Simulation summary

Q: What does GW (G0W0 from r2SCAN) give for diopside (CaMgSi2O6) (space group C2/c)?
A: The theoretical band gap is 8.52 eV.

Q: What does r²SCAN give for tetragonal Hf3VRu4 intermetallic (space group P4/mmm)?
A: The theoretical band gap is 0.00 eV.

Q: What does r²SCAN give for YMgPt2Si2 (space group P-3m1)?
A: The theoretical band gap is 0.00 eV.

Q: What does HSE06 give for BaLa2MnN4 (space group Cmcm)?
A: The theoretical band gap is 0.00 eV.

Task: estimate the HSE06 result for monoclinic lithium neptunium plutonium sulfide Li2Np3PuS6 (space group C2/m).
Answer: theoretical band gap 0.00 eV

Task: estimate the HSE06 result for monoclinic C10H10N8 (space group P2_1/c).
Answer: theoretical band gap 2.12 eV

Q: What does r²SCAN give for Ni2Rh5Pt (space group I4/mmm)?
A: The theoretical band gap is 0.00 eV.

Q: What does HSE06 give for monoclinic strontium iridium vanadium oxide SrIrVO6 (space group C2)?
A: The theoretical band gap is 1.88 eV.

Q: What does r2SCAN+rVV10 give for Tl3LaNd2Te6 (space group C2/m) (remark: 4f levels left out)?
A: The theoretical band gap is 0.88 eV.

Q: What does HSE06 give for monoclinic potassium neodymium holmium sulfide K3NdHo2S6 (space group C2/m) (remark: 4f levels left out)?
A: The theoretical band gap is 3.19 eV.

Q: What does HSE06 give for Fr2EuAgBr6 (space group Fm-3m)?
A: The theoretical band gap is 0.69 eV.

Task: estimate the r²SCAN result for monoclinic Ta6Mo3Fe intermetallic (space group P2_1/m).
Answer: theoretical band gap 0.00 eV

Task: estimate the HSE06 result for monoclinic copper magnesium manganese oxide CuMgMn3O8 (space group Cm).
Answer: theoretical band gap 2.41 eV

Q: What does r2SCAN+U give for triclinic barium copper rhodium fluoride Ba2Cu2RhF12 (space group P-1)?
A: The theoretical band gap is 0.61 eV.

Q: What does HSE06 give for orthorhombic Cs2MgSiS4 (space group Fddd)?
A: The theoretical band gap is 4.32 eV.

Task: estimate the HSE06 result for monoclinic CH6BeBr3P (space group Pc).
Answer: theoretical band gap 5.89 eV

Q: What does GW (G0W0 from r2SCAN) give for tetragonal Ba3SiO5 (tribarium silicate) (space group I4/mcm)?
A: The theoretical band gap is 5.73 eV.

Q: What does HSE06 give for tetragonal ZnCoGeO4 (space group P4_122)?
A: The theoretical band gap is 3.44 eV.

Q: What does r²SCAN give for cubic lutetium rhodium boride LuRh3B (space group Pm-3m)?
A: The theoretical band gap is 0.00 eV.

Q: What does HSE06 give for Sr5Sb3F (space group I4/mcm)?
A: The theoretical band gap is 1.18 eV.

Task: estimate the HSE06 result for K2CrSe3 (space group C2/c).
Answer: theoretical band gap 0.46 eV

Q: What does HSE06 give for PdTiSe2 (space group C2/m)?
A: The theoretical band gap is 1.12 eV.

Task: estimate the HSE06 result for rock-salt zirconium monocarbide.
Answer: theoretical band gap 0.00 eV

Q: What does HSE06 give for triclinic thallium silver gold fluoride TlAg2AuF8 (space group P-1)?
A: The theoretical band gap is 2.35 eV.